AuSb2 contact to 6H-SiC (0001)
functional: r2SCAN with HSE06 band edges
remark: this method failed its lab check
φBn: 1.01 eV
φBp: 1.90 eV

largely disordered PtTi deposited on a-Al2O3, with 7 O/nm² at the interface
functional: r2SCAN meta-GGA
remark: a learned potential made the glass; this method failed its lab check
Φm,eff: 4.693 eV

Ir2P on Si(001)
functional: r2SCAN meta-GGA
areal energy density of the interface: 0.28 J/m²

Hg0.625Zn0.375S/Zn0.75Mg0.25S0.375Se0.5625Te0.0625 on GaAs(001)
functional: HSE06+SOC
CBO (Zn0.75Mg0.25S0.375Se0.5625Te0.0625 relative to Hg0.625Zn0.375S): 1.400 eV
VBO (Hg0.625Zn0.375S relative to Zn0.75Mg0.25S0.375Se0.5625Te0.0625): -0.092 eV
calculated bandgap of Hg0.625Zn0.375S: 1.215 eV
calculated bandgap of Zn0.75Mg0.25S0.375Se0.5625Te0.0625: 2.522 eV

β-Al1.25In0.25Ga0.5O3/β-(Al0.625Ga0.375)2O3 interface, strained to β-Al0.75Ga1.25O3 (−201)
functional: a dielectric-dependent hybrid+SOC
CBO (β-(Al0.625Ga0.375)2O3 relative to β-Al1.25In0.25Ga0.5O3): 0.271 eV
calculated bandgap of β-Al1.25In0.25Ga0.5O3: 6.052 eV
calculated bandgap of β-(Al0.625Ga0.375)2O3: 6.578 eV

InGaAs2 (001) [zincblende (100)]/MgGeP2 (001) heterojunction
functional: r2SCAN+rVV10 with HSE06 band edges
remark: not checked against measurements
VBO (InGaAs2 relative to MgGeP2): 0.78 eV
CBO (InGaAs2 relative to MgGeP2): -0.74 eV

As2Se3 (010)/Zn2SnO4 (010) [spinel (110)] heterojunction
functional: r2SCAN+rVV10 with HSE06 band edges
VBO (As2Se3 relative to Zn2SnO4): 1.64 eV
CBO (As2Se3 relative to Zn2SnO4): 0.79 eV

F-43m BAs(111)B on P-3m1 La2O3(0001)
functional: r2SCAN+rVV10 with HSE06 band edges
VBO (BAs relative to La2O3): 2.98 eV
CBO (BAs relative to La2O3): -0.54 eV

Cu3Au(111) on AlF3(11−20) (rhombohedral trifluoride structure)
functional: r2SCAN+rVV10 with HSE06 band edges
φBn: 1.94 eV

TiRu contact to GaN (000-1)
functional: r2SCAN meta-GGA
areal energy density of the interface: 1.79 J/m²

Pb-terminated PbTiO3 (100)/Rh (111) interface
functional: r2SCAN+rVV10
interfacial separation: 2.29 Å

Li3PO4 (010)/Cd (0001) interface
functional: r2SCAN+rVV10
interfacial separation: 2.98 Å

Hf2Si contact to Si (100), with interfacial B
functional: r2SCAN with HSE06 band edges
remark: this method failed its lab check
φBn: 0.32 eV
φBp: 0.80 eV

MoC (10−11)/Ir (001) interface
functional: r2SCAN+rVV10
interfacial separation: 2.01 Å

SiO2 (100) [P41212]/NiAl (110) interface
functional: r2SCAN+rVV10
remark: an idealized interface; this method failed its lab check
clamped-ion inverse interface capacitance: -1.0 m²/F
ΔEOT (frozen ions): -0.4 Å

crystalline Pt3Ta deposited on a-HfSiO4, with 4.5 O/nm² at the interface
functional: r2SCAN meta-GGA
remark: a learned potential made the glass
separated-electrode WF: 5.820 eV
ideal work of separation with unrelaxed surfaces: 2.011 J/m²

ZrN (100)/YZn (100) interface
functional: r2SCAN+rVV10
work of separation: 2.08 J/m²
minimum interfacial distance: 2.11 Å
work function difference (ZrN minus YZn): -2.10 eV

LaOCl (001)/Ta (110) interface
functional: r2SCAN+rVV10
remark: this method missed its lab check
electronic contribution to the film's out-of-plane dielectric constant: 3.95

LaPt2 (100)/ZrGe2 (010) interface
functional: r2SCAN+rVV10
minimum interfacial distance: 2.55 Å

amorphous Sm0.9Si0.1O1.55 on 4H-SiC
functional: r2SCAN meta-GGA
remark: a learned potential made the glass
mass density of the insulator: 6.639 g/cm3
relative permittivity of the insulating film at optical frequencies: 3.790

InP/In0.5Ga0.5As0.875P0.125 interface, strained to InP (001)
functional: HSE06+SOC
CBO (In0.5Ga0.5As0.875P0.125 relative to InP): -0.225 eV
VBO (InP relative to In0.5Ga0.5As0.875P0.125): -0.412 eV
calculated bandgap of InP: 1.384 eV
calculated bandgap of In0.5Ga0.5As0.875P0.125: 0.747 eV

amorphous SiO2/largely crystalline HfO2 with a mixed oxide layer of 50% Ga and 50% Yb
functional: r2SCAN with HSE06's opening
remark: a learned potential made the glass; 4f levels left out
calculated electronic band gap of the slab model: 4.859 eV

amorphous Zr0.7Si0.3O2 on Si
functional: dielectric-dependent PBE0
remark: a learned potential made the glass; this method failed its lab check
calculated insulator bandgap Eg: 6.225 eV

amorphous Y0.8Ta0.2O1.7 on Si3Ge
functional: r2SCAN with hybrid band edges
remark: a learned potential made the glass; this method failed its lab check
conduction band discontinuity (Y0.8Ta0.2O1.7 relative to Si3Ge): 1.748 eV
valence band discontinuity (barrier for holes): 3.175 eV

SnO2 (101) contacted by Cr2AlC (0001)
functional: r2SCAN+rVV10 with HSE06 band edges
remark: this method failed a lab check: a barrier's change between two metals on one substrate
φBn: -0.20 eV
φBp: 3.05 eV

Ti(0001) on AlF3(10−10) (rhombohedral trifluoride structure)
functional: r2SCAN+rVV10 with HSE06 band edges
remark: the interface didn't stay intact
φBn: 2.83 eV

ScPt3 (111)/trigonal SiO2 (10-10) interface
functional: r2SCAN+rVV10
minimum interfacial distance: 1.92 Å

crystalline Ta3NbC4 deposited on a-ZrO2
functional: r2SCAN meta-GGA
remark: a learned potential made the glass; this method failed its lab check
Φm,eff: 3.975 eV

F-43m CdSe(110) on Cmc21 K2S3(110)
functional: r2SCAN+rVV10
work of separation: 0.36 J/m²
minimum interfacial distance: 2.63 Å
dipole-induced potential shift at the interface: 1.47 eV

HgMgTe (43.75% Hg)/InSb interface, strained to InSb (110)
functional: HSE06+SOC
remark: this method failed a lab check: barrier for electrons
CBO (InSb relative to Hg0.4375Mg0.5625Te): -0.423 eV

I41/a CaWO4(001) on R-3m B6O(01-12)
functional: r2SCAN+rVV10
work of separation: 2.19 J/m²
minimum interfacial distance: 1.46 Å
dipole-induced potential shift at the interface: -1.65 eV

N-for-Si substitution at the abrupt interface of SiO2 with (001)-oriented Si, 1.69×10¹⁴ cm⁻²
functional: r2SCAN meta-GGA
remark: another sort of site lies lower; energies inside the oxide are probably several eV too high; a lone dopant may differ; an idealized interface; this method failed its lab check
interstitial energy in the silicon interior with respect to the main interface site: 0.92 eV
energy with respect to the main interfacial site when replacing Si in the silicon interior: 1.10 eV
energy at the substitutional site in the sixth Si atomic layer relative to the main interface site: 1.05 eV
relative energy (Si site in the 3rd Si atomic layer vs. main interface site): 1.04 eV
energy for Si-site substitution in the second atomic layer of Si with respect to the main interfacial site: 0.00 eV
energy of the substitutional solute in the first atomic layer on the Si side, relative to the primary interface site: 5.19 eV